Task: estimate the r²SCAN+U result for MnGeTeO6 [P312, trigonal].
Answer: mean Bader charge (Mn) 1.63 e, mean Bader charge (Ge) 2.54 e, mean Bader charge (Te) 3.43 e and mean Bader charge (O) -1.27 e

Task: estimate the DFT-r2SCAN result for BaMgIn2 [R-3m, rhombohedral].
Answer: mean Bader basin volume (Ba) 32.2 Å³, mean Bader basin volume (Mg) 10.2 Å³ and mean Bader basin volume (In) 44.6 Å³

Q: What does DFT-r2SCAN give for Y3NbPt12 [P4/mmm]?
A: The states at Fermi level with spin-orbit coupling is 0.47 per eV per atom and the cohesive energy with spin-orbit coupling is 5.97 eV/atom.

Q: What does DFT-HSE06 give for Ag2GeTe4 [I-42m, tetragonal]?
A: The computed band gap is 0.00 eV.